CoPd2Ge7Sb [P1, No. 1] | PBEsol (remark: doubtful: the cell and its end members may not have kept one structure) | CoPd2Sb8–CoPd2Ge8 mixing energy (P-1 endmembers as reference) 5.474 meV per atom